Computed values

Compound, Symmetry, Case, Functional, Remark, Calculated band gap [eV]
KScSe2, R-3m, -, HSE06, -, 2.33
TaW3, Immm, "(0 1 0) surface plane, thickness t = 4.5 Å", WC, -, 0.00
Cu2Ge3O8, C2/m, -, r²SCAN+D3(BJ), not the ground state, 0.78
BaAu2, I41/amd, "(1 1 0) surface plane, thickness t = 9.4 Å", PBEsol, -, 0.00
MgSnO2, Ama2, "(0 1 0) surface plane, thickness t = 9.3 Å", HSE06, -, 2.55
Ti5Mo, P-1, -, optPBE-vdW, -, 0.00
HgP2, Pna21, -, HISS, -, 2.23
CrRh5, P-62m, "(10-10) surface plane, thickness t = 4.0 Å", optB88-vdW, -, 0.00
Zr2VSe6, R-3, "nanosheet, 2-layer-thick film", HISS, doubtful, 0.33
MgRuRhSi, F-43m, "(1 1 0) surface plane, thickness t = 10.5 Å", PBEsol, -, 0.00
Mg2CdS2Se, Cmc21, -, HISS, -, 3.87
Rb2In3, I4/mmm, -, HSE06, -, 0.45
In3AlAs4, Amm2, -, B3PW91, -, 1.17
Sc2NiIn2Sn4, Cmmm, -, N12, -, 0.00
HfNH, F-43m, "(1 1 0) surface plane, thickness t = 7.0 Å", PBEsol, -, 1.80
Mg2Zn3Se4Te, R3m, -, HSE06, -, 1.53
Mg2C3, C2/m, -, HSE06, -, 2.35
Cs3Al2GaBi3H3, R3, -, HSE06, -, 0.84
Ir3Si, -, "(101) surface slab, about 11 Å thick, with platinum in place of the outermost iridium", OFR2, -, 0.00
ScPt6In, P4/mmm, -, PBEsol, -, 0.00
TiAu2, I4/mmm, "(1 0 1) surface plane, thickness t = 6.3 Å", vdW-DF2, -, 0.00
NbRu5, Cmmm, "(1 0 0) surface plane, thickness t = 7.6 Å", PBEsol, -, 0.00
KAsF6, R-3m, "(11-20) surface plane, thickness t = 15.0 Å", rVV10, -, 5.43
MnNi2Zn, Fm-3m, "(110) surface, 6.0 Å film", HISS, -, 0.00
TiMoN2, P-3m1, "(10-10) surface, 7.4 Å film", r²SCAN, -, 0.00
RuCuZn2, -, "(110) surface slab, about 8 Å thick, with nickel in place of the outermost copper", HSE06, -, 0.00
In5Sn6, C2/m, "(1 1 0) surface plane, thickness t = 10.8 Å", HSE06, -, 0.00
VMo, Fd-3m, "(1 1 0) surface plane, thickness t = 4.3 Å", r²SCAN+D3(BJ)-ATM, -, 0.00
Ag2In5Sn, Cm, -, HSEsol, -, 0.00
Cs3TlCd2Ti2O8, P-4, -, r²SCAN50+SOC, -, 6.72
Co2ZrTi2Ge4, C2/m, -, r²SCAN+rVV10, -, 0.00
FeCo5, Cmmm, -, PBEsol+DMFT, -, 0.00